formula & space group & functional & result \\
\hline
NbLaSr$_{2}$O$_{6}$ & P2$_{1}$/c, monoclinic & DFT-r2SCAN & electron Fröhlich coupling constant 3.06; conduction-band polaron binding energy 215 meV; effective mass of the electron polaron 1.9 m_e; mean energy of the longitudinal polar phonons 67 meV \\
Sn$_{5}$O$_{25}$P$_{6}$ & R$\bar{3}$, rhombohedral & DFT-r2SCAN & electron Fröhlich coupling constant 5.16; conduction-band polaron binding energy 237 meV; effective mass of the electron polaron 4.2 m_e; hole polaron coupling constant (Froehlich alpha) 13.1; mean energy of the longitudinal polar phonons 42 meV \\
lithium hexafluorobismuthate (LiBiF$_{6}$) & R$\bar{3}$, rhombohedral & DFT-r2SCAN & electron Fröhlich coupling constant 4.94; conduction-band polaron binding energy 261 meV; effective mass of the electron polaron 4.9 m_e; mean energy of the longitudinal polar phonons 49 meV \\
PdFeHf$_{2}$Sb$_{2}$ & I$\bar{4}$2d, tetragonal & DFT-r2SCAN & electron Fröhlich coupling constant 0.385; conduction-band polaron binding energy 12 meV; effective mass of the electron polaron 1.0 m_e; mean energy of the longitudinal polar phonons 32 meV \\
Sr$_{5}$Ge$_{2}$N$_{6}$ & C2/c, monoclinic & DFT-r2SCAN & electron Fröhlich coupling constant 1.67; conduction-band polaron binding energy 65 meV; effective mass of the electron polaron 0.41 m_e; hole polaron coupling constant (Froehlich alpha) 4.56; polaronic binding energy of a hole 187 meV; mean energy of the longitudinal polar phonons 38 meV \\
CdAg$_{2}$SiTe$_{3}$S & Cm, monoclinic & r²SCAN+rVV10 and r²SCAN & electron Fröhlich coupling constant 0.292; conduction-band polaron binding energy 6.2 meV; effective mass of the electron polaron 0.14 m_e; hole polaron coupling constant (Froehlich alpha) 0.686; polaronic binding energy of a hole 14 meV; effective mass of the hole polaron 0.70 m_e \\
SrO2 & C2/c & DFT-r2SCAN & electron Fröhlich coupling constant 4.06; conduction-band polaron binding energy 201 meV; hole polaron coupling constant (Froehlich alpha) 6.73; mean energy of the longitudinal polar phonons 46 meV \\
GaZnAgF$_{6}$ & P$\bar{3}$1c, trigonal & DFT-r2SCAN & electron Fröhlich coupling constant 3.69; conduction-band polaron binding energy 153 meV; effective mass of the electron polaron 1.1 m_e; hole polaron coupling constant (Froehlich alpha) 11.9; mean energy of the longitudinal polar phonons 39 meV \\
In$_{2}$CaP$_{2}$ & R$\bar{3}$m, rhombohedral & r²SCAN+rVV10 and r²SCAN & electron Fröhlich coupling constant 0.377; conduction-band polaron binding energy 15 meV; effective mass of the electron polaron 0.28 m_e; hole polaron coupling constant (Froehlich alpha) 0.401; polaronic binding energy of a hole 16 meV; effective mass of the hole polaron 0.23 m_e \\
Ca5Al2Si3O14 & C2/c & DFT-r2SCAN & electron Fröhlich coupling constant 2.50; conduction-band polaron binding energy 191 meV; effective mass of the electron polaron 0.91 m_e; mean energy of the longitudinal polar phonons 74 meV \\
Mg$_{2}$CaSbAs & P3m1, trigonal & r²SCAN+rVV10 and r²SCAN & electron Fröhlich coupling constant 0.763; conduction-band polaron binding energy 23 meV; effective mass of the electron polaron 0.43 m_e; hole polaron coupling constant (Froehlich alpha) 0.730; polaronic binding energy of a hole 22 meV; effective mass of the hole polaron 0.56 m_e \\
Rb$_{2}$SnI$_{6}$O$_{18}$ & R$\bar{3}$, rhombohedral & DFT-r2SCAN & electron Fröhlich coupling constant 3.77; conduction-band polaron binding energy 149 meV; effective mass of the electron polaron 2.4 m_e; hole polaron coupling constant (Froehlich alpha) 10.5; mean energy of the longitudinal polar phonons 38 meV \\